amorphous Al2O3/amorphous InGaZn4O7 heterostructure, O atom (bonded to 2 Al at 1.73 to 1.78 Å and 1 Zn at 1.91 Å; 2.9 Å from the defect's centre; 0.8 Å into the amorphous Al2O3 from the interface) at an O vacancy with added 2 H (charge +2; 0.1 Å into the amorphous Al2O3 from the interface) in a stack / HSE06 ΔSCF (remark: atoms' shifts narrowly missed their lab check; one small model of the interface; includes a wider rearrangement of the stack; atoms move off their sites) / core-level O 1s binding-energy shift (relative to the same atom without the defect): 0.77 eV
SiO2/Si(001), Si atom (bonded to 1 F at 1.59 Å, 1 O at 1.62 Å and 2 Si at 2.32 to 2.33 Å; bonded to the added F; 1.3 Å into the Si from the interface) at a Si dangling bond (backed by two Si and one O) with added F (charge 0; 0.7 Å into the Si from the interface) in a stack / HSE06 ΔSCF (remark: atoms' shifts narrowly missed their lab check; one small model of the interface; the frozen core made Si's shifts 12% too large in test molecules) / core-level Si 2p binding-energy shift (relative to the mean line inside the Si without the defect): 1.81 eV
In-Ga-Zn oxide (amorphous, 1:3:6 metal atomic ratio), O atom (bonded to 1 Ga and 2 Zn; to 1 Ga and 3 Zn without the defect; 2.74 Å from the defect) at an O vacancy (charge +2; the missing O was bonded to 1 Ga and 3 Zn; nearest metals Zn at 2.0 Å, Zn at 2.5 Å, Zn at 2.7 Å, Ga at 2.8 Å and Ga at 3.1 Å) / r2SCAN meta-GGA (remark: such values missed their lab check; a learned potential made the glass; includes a lasting rearrangement of the glass) / quadrupole coupling C_Q of ¹⁷O: 4.15 MHz / field-gradient asymmetry η: 0.28
fcc copper (100) with a clean, smooth surface, lateral cell area of 102 Å² / r2SCAN meta-GGA / relaxation of the top interlayer spacing (negative if it contracts): -3.2 %
zincite (ZnO), pair made of Ag replacing Zn and S replacing O, charge +3, atom: S with 2 O at 1.62 Å, 1 Ag at 2.32 Å and 1 Zn at 2.71 Å, part of the defect / PBEsol ΔSCF on r2SCAN geometries (remark: such values missed their lab check, which had only other elements) / core-level S 2p binding-energy shift (relative to S on O's site at charge 0): 4.95 eV
the aqueous half-reaction [MoO(OH)(H2O)4]²⁺ + H⁺ + e⁻ ⇌ [MoO(H2O)5]²⁺ / r2SCAN-D4/SMD//B3LYP-D4 with 12 explicit outer waters (remark: the method's mean absolute error on like measurements is 0.30 V; a structure keeps a stray imaginary mode) / standard reduction potential vs SHE: -0.58 V
Gd-doped polar orthorhombic ZrO2 (Pca2₁) with Gd on 6.25% of cation sites and charge-compensating vacancies on 1.56% of O sites, ε = +1% (biaxial), (111) film, Zr30Gd2O63 SQS supercell, uniform P reversal along the tetragonal-mediated path / DFT-LDA (remark: not checked against measurements; the tetragonal structure is distorted) / switching barrier: 23.2 meV per formula unit / energy of the reversed state relative to the start, with the dopants left in place: 12.0 meV per formula unit / spontaneous polarization (half the charge switched along c): 47.5 μC/cm²
Sr-doped polar orthorhombic HfO2 (Pca2₁) with Sr on 3.12% of cation sites and charge-compensating vacancies on 1.56% of O sites, (001)-oriented film at -2% epitaxial strain, biaxial, one Hf31SrO63 special quasirandom structure, uniform switching in which polar layers become spacers and vice versa / DFT-LDA (remark: the same calculation in r2SCAN+rVV10 missed its lab check; real films switch at far lower fields) / intrinsic coercive field from the path's steepest slope (forward): 14.8 MV/cm / intrinsic coercive field from the path's steepest slope (backward): 13.6 MV/cm
gas-phase reaction Ga(NEt2) → Ga(NHEt) + C2H4 / r2SCAN-D4//PBE0-D3(BJ) (remark: not checked against measurements; a lower saddle may have been missed) / activation enthalpy at 298 K (one step): 264.1 kJ/mol
zincblende InP, Hf replacing In, q = +1, defect density 1×10²⁰ cm⁻³, without phonon-carrier scattering / HSE06 (partly with r2SCAN force constants) + T-matrix and Boltzmann transport (remark: the same calculation in r2SCAN missed its lab check on dopants that give free carriers; the defect's scattering is probably a little low) / mean phonon-defect scattering rate from the force-constant change alone (0.5 THz): 0.038 ns⁻¹ / mean phonon-defect scattering rate from the force-constant change alone (1 THz): 0.92 ns⁻¹ / mean phonon-defect scattering rate from the force-constant change alone (1.5 THz): 8.2 ns⁻¹ / mean phonon-defect scattering rate from the force-constant change alone (2 THz): 28 ns⁻¹ / mean phonon-defect scattering rate from the force-constant change alone (3 THz): 26 ns⁻¹
orthorhombic YSi (space group Cmcm), Y self-interstitial / r2SCAN meta-GGA (remark: not checked against measurements) / migration volume (along b): 13.1 Å³ / Vineyard attempt frequency (along b): 16 THz / magnitude of the saddle's imaginary frequency (along b): 1.1 THz
α-cristobalite SiO2(101) with 4.9 single silanols per nm², etch step (*O)3Ti(OH) + HF(g) → (*O)3TiF + H2O(g) (HF replacing OH; Ti in place of the reacting Si atom), 1.63 nm² cell / HSE06-D3(BJ)//r2SCAN+rVV10 (remark: the saddle covers only a later part of the step) / computed gap of the thin slab with its surface states (at the transition state): 6.11 eV